crystal  space group  case  theory  remark  result
SrMg3SnN4  Cm  -  HSE  -  calculated minimum direct band gap 2.075 eV
V2Al5Fe  Cmmm  -  PBEsol+DMFT  -  maximum PM-phase persistent d-shell moment 2.153 Bohr magnetons; largest equal-time local magnetic moment of any d shell 2.482 Bohr magnetons
W2Ru4IrPt  P1  -  HISS  -  calculated band-gap energy 0.00 eV
Fe7TaZr  Cm, #8  -  MACE-MPA-0 (machine-learned potential)  without LO-TO splitting  highest optical phonon frequency at Γ 311 cm⁻¹
Pb4Ga4GeS12  P-421c  +3.6% biaxial strain in the (001) plane  PET-OMAD-S (machine-learned potential)  without LO-TO splitting  highest optical phonon frequency at Γ 377 cm⁻¹
PbBi2Te2Se2  P2/m  -  r2SCAN+rVV10  -  length of lattice vector a 7.445 Å; b-axis length 4.326 Å; c-axis lattice parameter 14.24 Å; volumetric mass density 7.668 g/cm^3; mean distance to the closest neighbouring atom 3.003 Å; angle β between the conventional lattice vectors a and c 101.4 degrees
Pb2S3Se  Cmmm, #65  -  v2-sregTM  doubtful: the gap is so narrow that the bands may be crossed or inverted  calculated band-gap energy 0.05 eV
Ag2Co2Cu3  R3m, #160  -  PBEsol+DMFT  -  maximum PM-phase persistent d-shell moment 1.270 Bohr magnetons; largest equal-time local magnetic moment of any d shell 1.748 Bohr magnetons; m*/m_band 3.530